Calculated properties

monoclinic Ca2 Mn1 Se4 Sn1 (#10), O_i (q = 0), 32-atom supercell by HSE06 hybrid DFT => computed width of the largest electronic gap close to EF 1.093 eV, computed gap between the highest occupied and lowest unoccupied levels 0.583 eV, net spin magnetic moment per cell 20 Bohr magnetons, largest atomic spin magnetic moment 4.644 Bohr magnetons
tetragonal Ge1 O8 Zr3 (#121), Ag_Zr (8-fold site), substitution level 1/6 by DD-r²SCANH => computed width of the largest electronic gap close to EF 4.440 eV, net spin magnetic moment per cell 1 Bohr magnetons, largest atomic spin magnetic moment 0.281 Bohr magnetons
orthorhombic As4 Cd2 Ge1 (#62), Mn_Cd, substitution level 1/8 by r²SCANh => computed width of the largest electronic gap close to EF 0.752 eV, computed gap between the highest occupied and lowest unoccupied levels 0.752 eV, net spin magnetic moment per cell 5 Bohr magnetons, largest atomic spin magnetic moment 4.403 Bohr magnetons
orthorhombic Cd1 Cu2 S4 Sn1 (#31) by HISS (remark: doubtful) => computed width of the largest electronic gap close to EF 1.905 eV; vs experiment: Cd1 Cu2 S4 Sn1 (I-42m): optical gap 1.37 eV
orthorhombic Lu2 S2 Te1 (#71) by MGGAC => computed width of the largest electronic gap close to EF 2.430 eV, computed gap between the highest occupied and lowest unoccupied levels 2.430 eV
In5AlP2As4 (P3m1), C substituting for P (next to 3 Al and 1 In), 1 in 8 by OFR2 => computed width of the largest electronic gap close to EF 0.230 eV, computed gap between the highest occupied and lowest unoccupied levels 0.000 eV
Pt1 S2, two-dimensional structure by HSE06 hybrid DFT => computed width of the largest electronic gap close to EF 2.774 eV, computed gap between the highest occupied and lowest unoccupied levels 2.774 eV
monoclinic Bi2 S1 Sb2 Te5 (#8), Sb_Te (q = 0) (site 5 of 5), 30-atom supercell by HSE06+D3(BJ) => computed width of the largest electronic gap close to EF 0.296 eV, computed gap between the highest occupied and lowest unoccupied levels 0.000 eV
trigonal Al3 As1 Ga3 Sb5 (#156), Cd_Ga (site 2 of 3), substitution level 1/12 by TASK (remark: doubtful: the moment doesn't fit the electron count, so bands are partly filled on this k-mesh) => computed width of the largest electronic gap close to EF 0.953 eV, computed gap between the highest occupied and lowest unoccupied levels 0.000 eV
orthorhombic Al2 As4 B1 Ga1 (#25) by HSE06 hybrid DFT => computed width of the largest electronic gap close to EF 1.400 eV, computed gap between the highest occupied and lowest unoccupied levels 1.400 eV
CsRb3Zn2Sn2 (Pm) by HSE06 hybrid DFT => computed width of the largest electronic gap close to EF 0.850 eV, computed gap between the highest occupied and lowest unoccupied levels 0.850 eV
trigonal Al3 In1 N6 Sc2 (#164) by DD-PBE0 => computed width of the largest electronic gap close to EF 2.281 eV, computed gap between the highest occupied and lowest unoccupied levels 2.281 eV